DFT results

r²SCAN gives monoclinic W3MoS2Se6 (space group Pm) (remark: doubtful: it includes the strain energy of another functional's geometry) a formation energy of -0.69 eV/atom. PBEsol gives tetragonal PbSrHf2O6 (space group P4/mmm) a formation energy of -2.95 eV/atom. PBEsol predicts that Ba2ZrTiO6 (space group Fm-3m) (started as R3m) has a formation energy of -3.31 eV/atom. rev-vdW-DF2 gives orthorhombic SnZnTe2 (space group Pmn21) a formation energy of -0.20 eV/atom. PBEsol gives cubic Fe3AlSi (space group Pm-3m) a formation energy of 0.49 eV/atom. PW91 predicts that rhombohedral Pb5C4Ge (space group R3m) (remark: doubtful: it includes the strain energy of another functional's geometry) has a formation energy of 1.26 eV/atom. LDA gives trigonal Na2SO (space group P31m) (remark: doubtful: it includes the strain energy of another functional's geometry) a formation energy of -1.18 eV/atom. PBEsol gives hexagonal Ca3ZrCAs2 (space group P-6m2) a formation energy of -0.50 eV/atom. rSCAN gives SnSiGe2 (space group P3m1) (P3m1 order with 17% unlike pairs) (remark: doubtful: it includes the strain energy of another functional's geometry) a formation energy of 0.10 eV/atom. LDA predicts that trigonal ordered Sn0.25Ge0.375Si0.375 (space group P3m1) has a formation energy of 0.11 eV/atom. PBE gives orthorhombic TiNbSiGe (space group Pmmm) (remark: doubtful: it includes the strain energy of another functional's geometry) a formation energy of -0.36 eV/atom. r2SCAN+D3(BJ)-ATM gives RbTaO3 (space group Pm-3m) a formation energy of -2.87 eV/atom.